Simulation summary

Pt3PdCa2Ge4 [P-4m2, No. 115], (112) face, PtGe termination above Ca2PdPtGe2; r2SCAN; electron work function: 4.1 eV
MgB12C2 [Imma, No. 74], Mg monovacancy, in the growth that favours it most; r2SCAN with HSE06 band edges; ΔH_f (E_F = E_VBM + E_g/2): 0.43 eV
orthorhombic yttrium(III) fluoride, F monovacancy, site 8d at 0.17 0.56 0.88; DD-RSH-CAM (remark: further charges may be stable); 300 K emission peak width (FWHM) for capture of a VBM hole by the 0 charge state: 0.82 eV
half-Heusler RuNbSb [F-43m, No. 216], Ge replacing Sb, in the growth that favours it most; r2SCAN with HSE06 band edges; ΔH_f (E_F = E_VBM + E_g/2): 0.46 eV
PtAg6F12 [R-3, No. 148], (10-11) face, F termination above AgF; r2SCAN; electron work function: 6.2 eV
ordered Sn0.5Ge0.5O2 [I41md, No. 109], N replacing O, site 8b at 0 0.19 0.73, in the growth that favours it most; r2SCAN with HSE06 band edges; formation energy E_f of the defect with charge +1 for a Fermi level at the top of the valence band: 2.40 eV; formation energy E_f of the defect with charge 0 for a Fermi level at the top of the valence band: 2.54 eV; formation energy E_f of the defect with charge -1 for a Fermi level at the top of the valence band: 4.83 eV
TiMg6O8 [Fm-3m, No. 225], Mg monovacancy; r2SCAN with HSE06 band edges; (−2/−1) double acceptor level above the valence band: 1.85 eV; (−2/−1) double acceptor level below the conduction band: 3.62 eV
Al8Fe4Sc [I4/mmm, No. 139], (101) face, Al termination above Al and Fe2Al2; r2SCAN; electron work function: 4.2 eV